Simulation summary

We ran r2SCAN+rVV10//rev-vdW-DF2 on the elementary step cyclo[CH(SiI3)CHCHCHCH]* → cyclo[CH(SiI2)CHCHCHCH]* + I* on NiSi(010) with mixed Ni/Si termination (lattice setting b < a < c) (remark: not checked against measurements; a bond is so stretched that an adsorbate may be little more than its pieces) and found that its reaction energy at infinite separation of the adsorbed species is -1.70 eV.
When Si3H8(a) → SiH3SiH2(a) + SiH3(a) on Si-terminated NbSi2(10-12) with 3.9 adsorbed N(CH3)2 per nm² (1.53 nm² cell) is calculated with rev-vdW-DF2 (remark: not checked against measurements; an adsorbed state may be short-lived; it may split as it lands; the surface itself rearranges; the layer rearranges into a higher form than its reference, and a lower one may exist), the reaction energy at infinite separation of the adsorbed species is -0.97 eV.
We ran r2SCAN on r2SCAN+rVV10 geometries on the reaction Si-O + H2S → Si-SH + H-O of one molecule with one Si-O bond in amorphous SiOCN with 11% H (modelled as Si40O40N18C10H14) (lowest found in a search over such bonds) (remark: the same calculation in r2SCAN+rVV10 missed its lab check on reaction energies; the glass is a bond-switching model) and found that its reaction energy ΔE referenced to the isolated molecule and the bare glass, negative if favorable is 0.11 eV.
When the reaction Mo(N(CH3)2)3(NH3)* → Mo(HN(CH3)2)(N(CH3)2)2(NH2)* on Mo/N-terminated β-Mo2N(001) is calculated with optB88-vdW//rev-vdW-DF2 (remark: this method puts whole depositions too far uphill), the reaction energy at infinite separation of the adsorbed species is -0.65 eV.
When the reaction O-H* + Zr(NMe2)4 → O-Zr(NMe2)3* + HNMe2 (first ligand exchange) on hydroxylated anatase TiO2(001), with 4.7 terminal OH per nm² (1.28 nm² cell) is calculated with HSE06-D3(BJ)//r2SCAN+rVV10 (remark: not checked against measurements; other bonds change too), the energy of reaction between isolated reactants and isolated products is -2.88 eV, the reaction energy from separated reactants to adsorbed products, before desorption is -3.81 eV and the ΔE_des of the gaseous product is 0.93 eV.
When the reaction HI* → H* + I* on Ru(0001) precovered with 1.3 dmpd per nm² (1.59 nm² cell, dmpd: 2,4-dimethylpentadienyl) is calculated with RPBE//rev-vdW-DF2 (remark: not checked against measurements; an adsorbed state may be short-lived), the reaction energy at infinite separation of the adsorbed species is -2.20 eV.
When the reaction Ta(NH3)Cp(CO)3* → TaCp(CO)3* + NH3* on N-terminated ε-TaN(10-11) is calculated with r2SCAN+rVV10//rev-vdW-DF2 (remark: this method puts whole depositions too far uphill), the reaction energy at infinite separation of the adsorbed species is -1.57 eV.
When the etch step (*Si)3Si• + ClF3(g) → (*Si)3SiF + ClF2(g) (the dangling bond taking F from ClF3) on hydrogen-terminated silicon (111) with one Si-H bond per top-layer atom (1.15 nm² cell) is calculated with HSE06-D3(BJ)//r2SCAN+rVV10 with a CCSD(T) cluster correction (remark: not checked against measurements; a structure isn't fully relaxed; other bonds change too), the E(separated products) − E(separated reactants) is -3.82 eV.
We ran HSE06-D3(BJ)//r2SCAN+rVV10 on the reaction AsH2* → AsH* + H* (decomposition of an adsorbed fragment; the group's H moves to a surface Ge atom that is bonded to its site, and its As atom bonds to a surface Ge atom that is bonded to its site) at neighbouring atoms of two dimers in one row (Ge-AsH2 and Ge-H) on Ge(001) 2×1 surface without co-adsorbates (2.56 nm² cell) (remark: not checked against measurements) and found that its reaction energy (ΔE_rxn) is -0.20 eV and its reaction energy into the product at the optimal site identified is -0.65 eV.
When the reaction Al(CH3CH(CH2)CH3)(CH3O)* → Al(CH3CH(CH2)CH3)* + CH3O* on Al-terminated D023-ZrAl3(110) is calculated with r2SCAN+rVV10//rev-vdW-DF2 (remark: this method puts whole depositions too far uphill), the reaction energy at infinite separation of the adsorbed species is 0.20 eV.
When the etch step *Ga + *NH + HCl(g) + H2O(g) → *Ga-Cl + *NH-H + H2O(g) (HCl splitting its H-Cl bond over Ga and NH, with H2O as the proton's relay) on GaN(10-10), with one NH2 on each top Ga and one H on each top N (0.99 nm² cell) is calculated with r2SCAN+rVV10 (remark: not checked against measurements), the E(separated products) − E(separated reactants) is 0.87 eV.
We ran RPBE//rev-vdW-DF2 on the reaction Al(acac)Cl* → AlCl* + acac* on Al/Cu-terminated θ-CuAl2(101) (acac: acetylacetonate) (remark: this method puts whole depositions too far uphill) and found that its reaction energy at infinite separation of the adsorbed species is 0.14 eV.